{"compound": "B2 CoAl", "space_group": "Pm-3m", "system": "Zn substituting for Al, 1 in 16", "method": "PET-MAD-S 1.6 (machine-learned potential)", "substitution energy [eV]": 1.23}